When C14H8AgN5 (C2/c) is calculated with r²SCAN+rVV10, the hole effective mass along the a axis is 2.8 m0 and the effective mass of holes along c* is 17 m0.
We ran r²SCAN+rVV10 on trigonal CsCaBiCl$_{6}$ (P312, No. 149) and found that its m$_{h}$ (∥ ab) is 12 m0 and its hole effective mass along c is 35 m0.
When sanguite (KCuCl$_{3}$) is calculated with r²SCAN, the effective hole mass 20° away from the [101] direction is 5.7 m0 and the hole eff. mass (b direction) is 7.2 m0.
We ran r²SCAN on triclinic Na$_{2}$BeSnF$_{6}$ (P1, No. 1) and found that its hole effective mass along the a axis is 1.2 m0, its hole effective mass at 12° from the normal to the ac plane is 4.1 m0 and its effective hole mass 20° away from the [01$\bar{1}$] direction is 14 m0.
When monoclinic BaAg(SeO$_{3}$)$_{2}$ (C2/c, No. 15) is calculated with r²SCAN, the hole eff. mass (b direction) is 2.4 m0, the hole effective mass m$_{h}$* at 19° from [001] is 2.5 m0 and the m* of holes at 19° from the normal to (100) is 4.7 m0.
When K2BaHgCl6 (R3) is calculated with r²SCAN+rVV10, the m$_{h}$ (∥ ab) is 3.6 m0 and the hole effective mass along c is 3.2 m0.
We ran r²SCAN+rVV10 on Rb3PrTb2Te6 (C2/m) and found that its hole eff. mass (b direction) is 0.38 m0, its hole effective mass along the a axis is 0.39 m0 and its effective mass of holes along c* is 2.4 m0.
We ran r²SCAN+rVV10 on MnS2 (C2/m) and found that its hole effective mass m$_{h}$* at 2° from [001] is 0.29 m0, its hole eff. mass (b direction) is 0.58 m0 and its m* of holes at 2° from the normal to (100) is 5.6 m0.
When tetragonal CsMnIn$_{2}$Br$_{5}$ (I4/mcm, No. 140) is calculated with r²SCAN+U+rVV10, the m$_{h}$ (∥ ab) is 0.64 m0 and the hole effective mass along c is 12 m0.
When Ce2InBr8 (C2/m) is calculated with r²SCAN+U, the hole eff. mass (b direction) is 1.3 m0, the m$_{h}$* (5° from c*) is 3.0 m0 and the hole band mass in a direction inclined at 5° to [100] is 7.5 m0.
When ScFe2Ge2 (Pbcm) is calculated with r²SCAN, the hole effective mass along the a axis is 0.42 m0, the hole effective mass along c is 1.0 m0 and the hole eff. mass (b direction) is 3.2 m0.
We ran r²SCAN+rVV10 on rhombohedral MgSe (R$\bar{3}$m, No. 166) and found that its m$_{h}$ (∥ ab) is 3.6 m0 and its hole effective mass along c is 0.41 m0.